Computed values

With M06-SX, we obtain for ordered PbS₀.₂₅Se₀.₇₅ [Cmmm] a calculated bandgap of 0.91 eV.

Calculations on ordered RbPt₂Se₀.₅S₂.₅ [Cm] with evGW0@r²SCAN yield a calculated bandgap of 2.24 eV.

Calculations on Fe2Al3Sn [Fd-3m] with LDA yield a calculated bandgap of 0.00 eV.

With LDA, we obtain for Ga1 In5 Sb6 [P3m1] (P = 8 GPa) a calculated bandgap of 0.00 eV.

With PBEsol+DMFT, we obtain for C4 Hf1 Ta1 V2 [C2/m] a calculated bandgap of 0.00 eV.

With HSE12, we obtain for C10H2I2O2S2 [P21/c] (at 4.5 GPa) a calculated bandgap of 1.10 eV.

With HISS, we obtain for Co2 Ga2 Se5 [P-3m1] (P = 3 GPa) a calculated bandgap of 0.00 eV.

With r2SCAN, we obtain for Au2 Cd2 Sc1 Y1 [P4/mmm] ((110) in-plane biaxial strain of +3%) a calculated bandgap of 0.00 eV.

Calculations on Ti3Al3CN5 [P3m1] with HSE12s yield a calculated bandgap of 0.00 eV.

Calculations on K1 O2 Pr1 [R-3m] with MS-PBEl yield a calculated bandgap of 0.00 eV.

With AM05, we obtain for Co2 Pt1 V1 [P4/mmm] a calculated bandgap of 0.00 eV.

Calculations on Cu3AgZn2Si2Te8 [C2] with HSE06 yield a calculated bandgap of 1.02 eV.

With OFR2, we obtain for Pt2 V1 [I4₁/amd] (keeping the MnPt₂ lattice) a calculated bandgap of 0.00 eV.

Calculations on Cs₂NaScCl₆ double perovskite [Fm-3m] ((001) in-plane biaxial strain of +2%) with r2SCAN yield a calculated bandgap of 4.36 eV.

With PBEsol+DMFT, we obtain for Ca1 O6 Ru1 Sb2 [R3] (-4.5% [0001] uniaxial strain, lateral dimensions fixed) a calculated bandgap of 0.31 eV.

With HSE06, we obtain for Ga2 N7 Sc3 Y2 [R3m] ((0001) biaxial strain, ε∥ = +2.4%, ε⊥ = 0) a calculated bandgap of 1.46 eV.

Experiment gives unstrained C2 Mo3 (phase not stated) a band gap of 0 eV (metallic, no gap). Calculations on C2 Mo3 [Cmcm] (keeping the Fe₃C₂ lattice) with HISS (remark: doubtful: it relaxed to a cell whose proportions differ from the given one's by over 8%) yield a calculated bandgap of 0.00 eV.

With SCAN+rVV10, we obtain for Fe2 Nb1 Ni5 [I4/mmm] (keeping the CrFe₂Ni₅ lattice) a calculated bandgap of 0.00 eV.

With HSE06, we obtain for Fe6 P4 Zr1 [P-6m2] a calculated bandgap of 0.00 eV.

With OFR2, we obtain for HfZrB4 [P6/mmm] (-3% biaxial strain in the (10-10) plane) a calculated bandgap of 0.00 eV.

Calculations on Au2 C1 Ti2 [R-3m] with MS2 yield a calculated bandgap of 0.00 eV.

Experimentally, Ag1 In1 Te2 (chalcopyrite, I-42d) has a band gap of 0.96 eV. With evGW0@r²SCAN, we obtain for Ag1 In1 Te2 [Pmc2₁] a calculated bandgap of 0.47 eV.

With GW (G₀W₀@HSE06), we obtain for Ge4SeTe3 [Pm] (-1.6% uniaxial strain along [100]) a calculated bandgap of 0.37 eV.

Calculations on Cd1 Cl3 Li1 [Cmc2₁] with HSE06+D3(BJ) yield a calculated bandgap of 4.61 eV.